Compound & Symmetry & Case & Theory & Remark & Result & experiment \\
\hline
Si & P-1 & P substituting for Si (site 2 of 4), 1 in 32 & PBE & - & length of lattice vector a 3.900 angstrom; unit-cell edge length b 6.331 angstrom; length of lattice vector c 7.188 angstrom; mean dopant-site bond length (CN = 4) 2.401 angstrom; relative change in volume per atom -0.419 % & - \\
TiS & P63/mmc & (10-10) surface, 11.1 Å film & PBEsol & - & mean nearest-neighbor separation 2.395 angstrom; vertical distance between the film's topmost and bottommost nuclei 10.29 angstrom; closest atom–atom distance 2.321 angstrom & - \\
MnTe & - & thin (110)-oriented layer, around 10 angstroms thick, outermost manganese swapped out for cadmium & PBEsol & - & E_vac − EF 3.93 eV & - \\
monoclinic GeSn3Si2N8 & #5 & - & PBEsol & - & length of lattice vector a 9.759 angstrom; unit-cell edge length b 7.139 angstrom; length of lattice vector c 6.792 angstrom & - \\
tetragonal Hf3Ge2 & #127 & Zr substitutional on Hf (Zr_Hf) (4-fold site), dopant: Zr, 16.7% & r²SCAN & - & density of states N(E) averaged over approximately EF ± 0.4 eV 0.588 states/eV per atom & - \\
tetragonal LaYO2H2 & #129 & - & LDA & doubtful: it includes the strain energy of another functional's geometry & formation energy per atom -2.49 eV/atom & - \\
Al3GaPSb3 & Amm2 & - & PET-OMAD-S (machine-learned potential) & - & bulk elastic modulus 56 GPa & - \\
Janus PtSSe & #156 & atomically thin sheet, 2 ML & PBE+D3(BJ) & doubtful & E_vac − E_VBM 5.67 eV & - \\
orthorhombic Sc3CoC4(010) & #71 & 10.7 Å thin film & PBEsol & - & calculated bandgap 0.00 eV & bulk Sc3CoC4 (Immm): band gap 0 eV (a metal, no gap) \\
monoclinic ordered InP0.5As0.5 & #6 & neutral As-on-In antisite (As_In) (site 6 of 6), 24-atom supercell & PBEsol & - & mean outward displacement of first-shell atoms from the defect site -0.023 angstrom; displacement d_max of the most displaced host atom 0.054 angstrom & - \\
rhombohedral ordered Mg0.5Zn0.5O & #166 & -1.5% biaxial epitaxial strain on (0001), i.e. {111} referred to the cubic parent cell & mBJ & - & calculated largest spacing between adjacent energy levels near the Fermi level 4.669 eV; calculated energy gap between occupied and unoccupied states 4.669 eV & Mg0.5Zn0.5O (alloy): band gap 4.5 eV (film, metastable solid solution) \\
cubic Zr3SiO8 & #215 & - & r²SCAN & - & length of lattice vector a 5.034 angstrom & - \\
orthorhombic Si2CN4(100) & #41 & 5.5 Å thin film & PBEsol & - & E_vac − E_VBM 6.47 eV & - \\
trigonal PtPd2 & #164 & - & PBEsol & doubtful & density of states N(E) averaged over approximately EF ± 0.4 eV 1.526 states/eV per atom & - \\
trigonal Cd2AsCl(11-20) & #156 & 6.7 Å thin film & PBEsol & - & mean nearest-neighbor separation 2.552 angstrom; vertical distance between the film's topmost and bottommost nuclei 5.098 angstrom; closest atom–atom distance 2.503 angstrom & - \\
orthorhombic TiSi(100) & #65 & 10.8 Å thin film & PBE & - & E_vac − EF 3.85 eV & - \\